DFT results

| Compound | Symmetry | Case | Functional | Remark | Ionisation energy [eV] |
|---|---|---|---|---|---|
| monoclinic P5Tm | No. 11 | (10-1) slab, outermost layer 2 P, subsurface TmP2, from the bulk band edges | r²SCAN | 4f levels left out | 5.7 |
| Sc6WO12 | R-3 | (0001) surface, ending in 3 O over 3 O and 3 Sc, from the bulk band edges | r²SCAN | - | 7.0 |
| NbS3-I | - | (10-2) slab, outermost layer S, subsurface a half layer of S, S, S, a half layer of Nb, S, S, S, a half layer of S and S, from the bulk band edges | r2SCAN+rVV10 | - | 4.8 |
| CdZnTeSe | R3m | (01-18) surface, ending in half a plane of CdSe over ZnTe, from the bulk band edges | HSE06 | - | 5.8 |